RPBE on r²SCAN geometries gives one impact of a neutral 25 eV Ar atom on α-quartz SiO2(0001) with 9.7 geminal silanols per nm², after 6.3 exchanges per nm² of OH for Cl (incident along the normal, aimed at a point 0.1 Å from the highest Si atom, on a line that passes 1.97 Å from Cl 2.7 Å above the top and 1.32 Å from H 1.7 Å above the top, slab at 0 K) (remark: not checked against measurements; one trajectory, not a mean; too near zero to tell its sign) a net energy change of the relaxed slab plus any departed species at rest, relative to the pristine slab and the free projectile of 0.04 eV. DD-r²SCAN gives Ag on the Si site (Ag_Si) in zinc blende Si0.5Ge0.5 (ordered compound, not a random alloy, M_tot(q = -1) = 2 μB, M_tot(q = -2) = 1 μB) (remark: the spin is unsure; such values missed their lab check) an emission FWHM at 0 K for electron capture in charge state -1 of 0.06 eV. ωB97X-D3(BJ) gives the gas-phase protolysis Mo((CH3)3CN)2(N(CH3)2)2 + CH3OH → Mo((CH3)3CN)2(N(CH3)2)(CH3O) + HN(CH3)2 a length of the newly formed Mo–O bond in the first product of 1.91 Å, a Mayer bond order (MBO) of the newly formed Mo–O bond in the first product of 0.84, a Hirshfeld partial charge on the Mo atom of the first product of 0.79 e, a new H–N bond length in the second product of 1.01 Å and a MBO of the newly formed H–N bond in product 2 of 0.98. r2SCAN meta-GGA predicts that rutile GeO2 (P42/mnm) with a 2.08% W fraction on the Ge sublattice (7.5×10²⁰ cm⁻³) (periodic array of neutral dopants, at the undoped r2SCAN lattice, site symmetry mmm) (remark: not checked against measurements; another form is close in energy, and other methods may prefer it) has a mean W nearest-neighbour bond length of 1.986 Å, a shortest bond length around W of 1.966 Å, a length of the longest bond between tungsten and its nearest neighbours of 1.996 Å, a W displacement from the substitutional site of 0.00 Å, a magnetic moment per dopant atom of 1.93 μ_B and a mean bond distance between the atom to be replaced and its first neighbours in the perfect host crystal of 1.888 Å.